Simulation summary

Q: What does GGA-PBEsol give for tetragonal YAg2GaS4 (space group I-4, no. 82)?
A: The incompressibility is 65 GPa.

Q: What does PET-MAD-S 1.6+D3(BJ) (machine-learned potential) give for monoclinic scandium tantalate (space group P21/c, no. 14)?
A: The incompressibility is 203 GPa.

Task: estimate the PET-MAD-S 1.6 (machine-learned potential) result for tetragonal Ta2TiAlN2 (space group P4/nmm, no. 129).
Answer: incompressibility 204 GPa

Task: estimate the PET-OMat-S (machine-learned potential) result for Hf2CrPd (space group Fm-3m).
Answer: incompressibility 152 GPa

Task: estimate the PET-OMAD-S (machine-learned potential) result for MgCdSi2Sb3As (space group P1).
Answer: incompressibility 50 GPa

In the lab, BaO (Fm-3m) shows a bulk modulus of 74.06 GPa (298 K, isothermal).
Task: estimate the r²SCAN result for B8 barium oxide.
Answer: incompressibility 75 GPa

Task: estimate the r²SCAN result for AgCuIn2S4 (space group I-42m).
Answer: incompressibility 67 GPa

Task: estimate the SOGGA11 result for trigonal GaAlBAs3 (space group P3m1, no. 156).
Answer: incompressibility 87 GPa